r²SCAN+rVV10 predicts that a P4mm BaTiO₃(001) slab between two SrO-terminated SrRuO₃(001) electrodes held at the same potential (17 cation planes thick, ending in TiO2, cubic perovskite SrRuO3 strained to fit the film, abrupt single-domain model, with Zr in place of all the outermost cations at its top interface, polarized toward the top interface, at the interface that the polarization points away from) (remark: not checked against measurements) has an areal density of Ti(film)–Sr(electrode) contacts of 25.4 per nm², a minimum distance between Ti in the film and Sr in the electrode of 3.40 Å, an average Ti(film)–Sr(electrode) contact distance of 3.40 Å, an areal density of Ba(film)–Sr(electrode) contacts of 6.4 per nm², a minimum distance between Ba in the film and Sr in the electrode of 3.90 Å and an average Ba(film)–Sr(electrode) contact distance of 3.90 Å.